According to r2SCAN+rVV10 with PBEsol's Born charges and ε∞, perovskite CaTiO3 ((001) film clamped to the lattice of SrMoO3, space group Pmn21, pseudocubic axes a ≤ b, single domain at 0 K and fixed strain) (remark: this method missed its lab check; the cell is polar, so this may be a frozen ferroelectric's response; r2SCAN+rVV10 overestimates undoped CaTiO3's permittivity) has an average static dielectric constant of 37.8, a static out-of-plane permittivity of 44.6, a static dielectric constant ε0 in the a direction of 34.4, a static dielectric constant along b of 34.4 and a c-axis static κ of 44.6.
According to HSE06 hybrid DFT, monoclinic (P21/c) Hf0.75Zr0.25O2 with Sr on 3.12% of the cation sites and compensating vacancies on 1.56% of the O sites (stress-free, one quasi-random Hf23Zr8SrO63 cell) has a direction-averaged clamped-strain static permittivity of 17.7, a minimum principal value of the static relative permittivity tensor at fixed strain of 15.2, an intermediate principal static dielectric constant (strain-clamped) of 18.4 and an ε_max^S (static, largest principal value) of 19.7.
At the HSE06 hybrid DFT level, P42/nmc tetragonal ZrO2 containing 6.25% strontium and 6.25% molybdenum on the metal sites (0 GPa, Zr28Sr2Mo2O64 quasirandom supercell, single configuration) (remark: the same calculation in r2SCAN+rVV10 missed its lab check) shows a direction-averaged clamped-strain static permittivity of 38.8, a minimum principal value of the static relative permittivity tensor at fixed strain of 24.9, an intermediate principal static dielectric constant (strain-clamped) of 44.9 and an ε_max^S (static, largest principal value) of 46.8.
According to GGA-PBEsol, a TiO2/HfO2 superlattice (rutile phase, (001) stacking) (3 and 3 cation planes in turn, stress-free, space group Pm, the ideal rutile cell's axes a ≤ b, single domain at 0 K and fixed strain) (remark: the same calculation in r2SCAN+rVV10 missed its lab check; functionals give different space groups; the cell is polar, so this may be a frozen ferroelectric's response; undoped rutile TiO2 comes out much too soft) has an average static dielectric constant of 76.1, a static k value (out of plane) of 69.6, a static dielectric constant ε0 in the a direction of 90.6, a static dielectric constant along b of 68.2 and a c-axis static κ of 69.6.
At the r2SCAN+rVV10 level, La,Nb-codoped polar orthorhombic ZrO2 (Pca2₁) with 12.5% La and 12.5% Nb on the cation sites (0 GPa, Zr24La4Nb4O64 quasirandom supercell, single configuration) (remark: the polar phase is strongly distorted; the cell is held, and may deform if free; linear only in small fields; functionals disagree widely) shows a direction-averaged clamped-strain static permittivity of 61.0, a static relative permittivity εr along the long axis a at constant strain of 25.7, a constant-strain static dielectric constant, b-axis component of 41.8 and an εc at fixed strain (static, polar axis) of 115.5.
At the GGA-PBEsol level, erbium-doped HfO2, monoclinic P21/c polymorph, 6.25% cation-site substitution, 1.56% of O sites vacant as compensation (polar-phase (111) in-plane lattice, ε∥ = -2%, this phase in its lowest-energy epitaxial orientation, single quasirandom Hf30Er2O63 supercell) (remark: not checked against measurements; the monoclinic phase is strongly distorted) shows a direction-averaged clamped-strain static permittivity of 21.6, a static permittivity normal to the film at fixed strain, with its long axis at about 55° to the film's normal, its twofold axis at about 55° to the film's normal and the normal within its acute angle of 21.9, a mean high-frequency relative permittivity of 4.90, a minimum principal value of the static relative permittivity tensor at fixed strain of 17.0, an intermediate principal static dielectric constant (strain-clamped) of 21.0 and an ε_max^S (static, largest principal value) of 26.8.
At the DFT-LDA level, monoclinic (P21/c) ZrO2 with Ge on 6.25% of the cation sites, with the dopants filling adjacent cation planes in turn, normal to the polar phase's c axis (stress-free, Zr30Ge2O64 cell) shows a direction-averaged clamped-strain static permittivity of 19.4, a minimum principal value of the static relative permittivity tensor at fixed strain of 16.3, an intermediate principal static dielectric constant (strain-clamped) of 19.9 and an ε_max^S (static, largest principal value) of 22.2.
At the DFT-LDA level, perovskite CaTiO3 with 4 Hf for Ti in 8 formula units (one quasi-random cell, stress-free, space group P1, pseudocubic axes a ≤ b ≤ c, single domain at 0 K and fixed strain) (remark: the same calculation in r2SCAN+rVV10 missed its lab check; the cell is polar, so this may be a frozen ferroelectric's response; r2SCAN+rVV10 overestimates undoped CaTiO3's permittivity) shows an average static dielectric constant of 46.5, a static dielectric constant ε0 in the a direction of 55.4, a static dielectric constant along b of 46.4 and a c-axis static κ of 37.7.
At the GGA-PBEsol level, Al-Ta co-doped m-Hf0.5Zr0.5O2 (P21/c), 6.25 cat% Al and 6.25 cat% Ta (polar-phase (001) in-plane lattice, ε∥ = +2%, this phase in its lowest-energy epitaxial orientation, single quasirandom Hf14Zr14Al2Ta2O64 supercell) (remark: not checked against measurements) shows a direction-averaged clamped-strain static permittivity of 19.8, an out-of-plane static dielectric constant at constant strain, long and twofold axes lying in the film plane of 22.3, a mean high-frequency relative permittivity of 5.10, a minimum principal value of the static relative permittivity tensor at fixed strain of 16.7, an intermediate principal static dielectric constant (strain-clamped) of 20.2 and an ε_max^S (static, largest principal value) of 22.4.
At the GGA-PBEsol level, a (110) superlattice of perovskite SrTiO3 and BaZrO3 (1 and 1 cation planes in turn, stress-free, space group Fmm2, pseudocubic axes a ≤ b, single domain at 0 K and fixed strain) (remark: the same calculation in r2SCAN+rVV10 missed its lab check; the cell is polar, so this may be a frozen ferroelectric's response; omits the quantum motion that keeps real SrTiO3 non-polar) shows an average static dielectric constant of 52.6, a static k value (out of plane) of 63.0, a static dielectric constant ε0 in the a direction of 62.8, a static dielectric constant along b of 62.8 and a c-axis static κ of 32.0.
At the DFT-LDA level, rutile TiO2 with 2 Ti replaced by Al and 1 oxygen vacancy in a supercell of 8 formula units (lowest arrangement found, (100) film at 0% biaxial strain, space group Cm, the ideal rutile cell's axes, single domain at 0 K and fixed strain) (remark: the same calculation in r2SCAN+rVV10 missed its lab check; undoped rutile TiO2 comes out much too soft) shows an average static dielectric constant of 43.2, a static out-of-plane permittivity of 31.2, a static dielectric constant ε0 in the a direction of 31.3, a static dielectric constant along b of 31.3 and a c-axis static κ of 67.0.
According to r2SCAN meta-GGA, tetragonal (P42/nmc) ZrO2 with La on 6.25% of the cation sites and Ta on 6.25% of the cation sites (stress-free, one quasi-random Zr28La2Ta2O64 cell) (remark: the same calculation in r2SCAN+rVV10 missed its lab check) has a direction-averaged clamped-strain static permittivity of 65.9, a minimum principal value of the static relative permittivity tensor at fixed strain of 20.6, an intermediate principal static dielectric constant (strain-clamped) of 62.1 and an ε_max^S (static, largest principal value) of 115.0.
At the GGA-PBEsol level, anatase TiO2:F (4 F replacing O, 1 Ti vacancy, 8-formula-unit cell) (minimum-energy configuration among those examined, no residual stress, sp. gr. P2, anatase parent-cell axes (a ≤ b), monodomain at constant strain and 0 K) (remark: the same calculation in r2SCAN+rVV10 missed its lab check) shows an average static dielectric constant of 46.6, a static dielectric constant ε0 in the a direction of 59.3, a static dielectric constant along b of 59.3 and a c-axis static κ of 21.2.
At the HSE06 hybrid DFT level, baddeleyite-type (P21/c) Hf0.5Zr0.5O2 with 12.5% Nb substitution and 3.12% charge-compensating vacancies, both as a share of cation sites (0 GPa, Zr14Hf13Nb4O64 quasirandom supercell, single configuration) shows a direction-averaged clamped-strain static permittivity of 19.6, a minimum principal value of the static relative permittivity tensor at fixed strain of 16.4, an intermediate principal static dielectric constant (strain-clamped) of 20.2 and an ε_max^S (static, largest principal value) of 22.2.
According to GGA-PBEsol, SrTiO3 perovskite ((111) film clamped to the lattice of SrNbO3, space group Cc, pseudocubic axes a ≤ b ≤ c, single domain at 0 K and fixed strain) (remark: the same calculation in r2SCAN+rVV10 missed its lab check; the cell is polar, so this may be a frozen ferroelectric's response; omits the quantum motion that keeps real SrTiO3 non-polar) has an average static dielectric constant of 85.5, a static out-of-plane permittivity of 60.1, a static dielectric constant ε0 in the a direction of 56.8, a static dielectric constant along b of 98.3 and a c-axis static κ of 101.
According to r2SCAN+rVV10, the tetragonal P42/nmc phase of Hf0.5Zr0.5O2 with La (6.25% of cation sites) and Ce (3.12% of cation sites), charge-balanced by vacancies on 1.56% of the O sublattice (0 GPa, Zr15Hf14La2CeO63 quasirandom supercell, single configuration) (remark: this method missed its lab check) has a direction-averaged clamped-strain static permittivity of 42.3, a minimum principal value of the static relative permittivity tensor at fixed strain of 23.3, an intermediate principal static dielectric constant (strain-clamped) of 48.6 and an ε_max^S (static, largest principal value) of 55.0.
According to HSE06 hybrid DFT, ZrO2:Te (Pca2₁, Te on 12.5% of cation sites) (0 GPa, Zr28Te4O64 quasirandom supercell, single configuration) has a direction-averaged clamped-strain static permittivity of 28.8, a static relative permittivity εr along the long axis a at constant strain of 30.5, a constant-strain static dielectric constant, b-axis component of 29.3 and an εc at fixed strain (static, polar axis) of 26.6.
At the DFT-LDA level, perovskite SrTiO3:La,Al (1 La_Sr + 1 Al_Ti per 4 f.u.) (lowest arrangement found, (111) film at 0% biaxial strain, space group P1, pseudocubic axes a ≤ b ≤ c, single domain at 0 K and fixed strain) (remark: the same calculation in r2SCAN+rVV10 missed its lab check; a very soft mode makes the permittivity uncertain normal to the film; functionals disagree on how polar it is; for one orientation of the dopants; the cell is polar, so this may be a frozen ferroelectric's response; omits the quantum motion that keeps real SrTiO3 non-polar) shows an average static dielectric constant of 95.2, a static out-of-plane permittivity of 89.9, a static dielectric constant ε0 in the a direction of 79.5, a static dielectric constant along b of 153 and a c-axis static κ of 53.1.
According to HSE06 hybrid DFT, tetragonal (P42/nmc) Hf0.5Zr0.5O2 with Sn on 6.25% of the cation sites (stress-free, one quasi-random Hf15Zr15Sn2O64 cell) (remark: the same calculation in r2SCAN+rVV10 missed its lab check; the tetragonal cell is distorted, and is tetragonal only on average; functionals disagree widely) has a direction-averaged clamped-strain static permittivity of 33.9, a minimum principal value of the static relative permittivity tensor at fixed strain of 18.3, an intermediate principal static dielectric constant (strain-clamped) of 38.1 and an ε_max^S (static, largest principal value) of 45.3.
According to GGA-PBEsol, Be-substituted rocksalt MgO (4 Be_Mg per 16-f.u. cell) (one quasi-random cell, (001) film clamped to the lattice of NbN, space group P1, pseudocubic axes a ≤ b, single domain at 0 K and fixed strain) (remark: the same calculation in r2SCAN+rVV10 missed its lab check; the rock-salt cell is far from its ideal form; r2SCAN+rVV10 misses the rise in permittivity seen in real (Be,Mg)O films) has an average static dielectric constant of 13.5, a static out-of-plane permittivity of 10.2, a static dielectric constant ε0 in the a direction of 12.8, a static dielectric constant along b of 17.6 and a c-axis static κ of 10.2.
According to DFT-LDA, ZrO2:Nd (Pca2₁, 6.25% cation-site substitution, 1.56% of O sites vacant for charge balance) ((001) film, +2% epitaxial strain, one Zr30Nd2O63 SQS supercell) (remark: not checked against measurements) has a direction-averaged clamped-strain static permittivity of 27.3, an εzz^S (static, z along the film normal) of 28.9, a mean high-frequency relative permittivity of 5.43, a static relative permittivity εr along the long axis a at constant strain of 22.9, a constant-strain static dielectric constant, b-axis component of 30.2 and an εc at fixed strain (static, polar axis) of 28.9.
According to r2SCAN+rVV10, Y-Ta co-doped m-Hf0.5Zr0.5O2 (P21/c), 6.25 cat% Y and 6.25 cat% Ta (0 GPa, Hf14Zr14Y2Ta2O64 quasirandom supercell, single configuration) has a direction-averaged clamped-strain static permittivity of 19.0, a minimum principal value of the static relative permittivity tensor at fixed strain of 15.4, an intermediate principal static dielectric constant (strain-clamped) of 20.0 and an ε_max^S (static, largest principal value) of 21.6.
According to HSE06 hybrid DFT, tetragonal (P42/nmc) Hf0.5Zr0.5O2 with Be on 3.12% of the cation sites and compensating vacancies on 1.56% of the O sites (stress-free, one quasi-random Zr16Hf15BeO63 cell) (remark: the same calculation in r2SCAN+rVV10 missed its lab check; the tetragonal cell is distorted, and is tetragonal only on average; the cell is held, and may deform if free) has a direction-averaged clamped-strain static permittivity of 41.9, a minimum principal value of the static relative permittivity tensor at fixed strain of 19.8, an intermediate principal static dielectric constant (strain-clamped) of 43.3 and an ε_max^S (static, largest principal value) of 62.5.
At the GGA-PBEsol level, Te-substituted anatase TiO2 (4 Te on Ti sites per 8 formula units) (space group P1, single quasi-random configuration, referred to ideal anatase axes with a ≤ b, one domain at 0 K, cell clamped at its stress-free size and shape) (remark: the same calculation in r2SCAN+rVV10 missed its lab check; the anatase cell is partly reconstructed; functionals give different forms of the anatase cell; the cell is polar, so this may be a frozen ferroelectric's response) shows an average static dielectric constant of 31.6, a static dielectric constant ε0 in the a direction of 27.6, a static dielectric constant along b of 29.4 and a c-axis static κ of 37.7.